| crystal | symmetry | case | theory | remark | result |
|---|---|---|---|---|---|
| Pb3SnSe2S2 | Pmm2, orthorhombic | 1 + 1 superlattice | r2SCAN meta-GGA | doubtful | CBM effective mass 0.28 m_0 |
| NaSrZnBi | F-43m | - | PET-MAD-S 1.6 (machine-learned potential) | - | enthalpy of formation -0.47 eV atom⁻¹ |
| HfNbCS | P-6m2 | - | WC | doubtful: it includes the strain energy of another functional's geometry | enthalpy of formation -1.19 eV atom⁻¹ |
| HfTiV4Mo2N4 | Pmm2 | 1 + 1 superlattice | DFT (PBEsol) | - | enthalpy of formation -0.92 eV atom⁻¹ |
| In2N | P6_3mc, hexagonal | - | LAK | doubtful: it includes the strain energy of another functional's geometry | enthalpy of formation 0.22 eV atom⁻¹ |
| Nb3Ti2Mo2 | R-3m | - | DFT (PBEsol) | - | volume per atom 16.4 A^3/atom |
| Ti2CdAu | Pmm2, orthorhombic | 3 + 3 superlattice | BLYP | doubtful: it includes the strain energy of another functional's geometry | enthalpy of formation -0.18 eV atom⁻¹ |
| HfZr3Ti3In | P3m1, trigonal | 2 + 2 superlattice | PET-OMat-S (machine-learned potential) | - | volume per atom 20.8 A^3/atom |
| Cu3Au-type PtCu3 | - | - | vdW-DF-cx | - | DOS near EF (about ±0.4 eV) 0.447 states/eV per atom |
| Y2TaNbO8 | I-4, tetragonal | 1 + 1 superlattice | mBEEF | - | energy at which optical absorption first reaches 10 per micrometre 4.744 eV; reflectance at 589 nm 13.73 %; refractive index at a wavelength of 589 nm 2.177; absorption index k at 589 nm 0.000; refractive index at a wavelength of 193 nm 2.322; absorption index k at 193 nm 0.732 |
| BaPtGaSn2 | I4mm, tetragonal | - | r2SCAN meta-GGA | - | volume per atom 25.2 A^3/atom |
| SrFeCoP2 | I-4m2, tetragonal | - | DFT (PBEsol) | - | C33 112.8 GPa; C44 54.19 GPa; ω_max(Γ) of the simulation cell 418.1 cm^-1; Poisson's ratio (Hill) 0.236; longitudinal wave speed cL in a polycrystal 5.856 km/s; transverse wave speed cT in a polycrystalline solid 3.441 km/s |